DFT results

formula; symmetry; system; method; remark; result
InGaZnO4; P2/m; W on In's site next to a vacancy of Ga, Ga and Zn ordered in rows, charge +1, spin 1/2, on the In site with 6 O at a mean 2.19 Å, about C1 symmetry, nucleus: Ga with 5 O at 1.81 to 2.15 Å, 2.15 Å from the atom with the most spin; HSE; not fully relaxed; "⁶⁹Ga nuclear quadrupole coupling eQV_zz/h -19.7 MHz; EFG asymmetry parameter η 0.35; ∫(ρ↑ − ρ↓) dV over the atom's Voronoi cell -0.006 electrons; integrated s spin density inside the atomic PAW sphere -0.003 electrons; p-orbital spin population in the atom's PAW sphere -0.005 electrons"
wurtzite gallium(III) nitride; -; Ge_N, charge 0, spin 1/2, about C1 symmetry, nucleus: Ga with 3 N at 1.95 Å and 1 Ge at 2.24 Å, 2.24 Å from the atom with the most spin; r2SCAN on HSE06 geometries; -; "⁶⁹Ga nuclear quadrupole coupling eQV_zz/h -11.9 MHz; ∫(ρ↑ − ρ↓) dV over the atom's Voronoi cell 0.000 electrons"
β-Ga2O3; C2/m; As on O's site, charge 0, spin 1/2, on the O site with 3 Ga at a mean 1.91 Å, about Cs symmetry, nucleus: Ga with 4 O at 1.84 to 1.87 Å, 3.02 Å from the atom with the most spin, mean of 2 alike; HSE; this charge is never the stable one; "⁶⁹Ga nuclear quadrupole coupling eQV_zz/h 18.8 MHz; EFG asymmetry parameter η 0.40; ∫(ρ↑ − ρ↓) dV over the atom's Voronoi cell 0.014 electrons; integrated s spin density inside the atomic PAW sphere -0.002 electrons; p-orbital spin population in the atom's PAW sphere -0.002 electrons; Nd↑ − Nd↓ in the atom's PAW sphere 0.003 electrons"